Crystal & Symmetry & Theory & Magnetic moment per atom [μ_B/atom] & measured \\
\hline
Nb3W & Pm-3n & DFT-PBE & 0.00 & - \\
inverse spinel Co$_2$SnO$_4$ & Imma & DFT-r2SCAN & 0.00 & - \\
RbCl & Pm-3m & r2SCAN+rVV10 & 0.00 & - \\
FeNi$_4$ & P6$_3$/mmc & DFT-r2SCAN & 1.14 & FeNi4 (fcc, Fm-3m): saturation moment per atom 1 μB (0 K) \\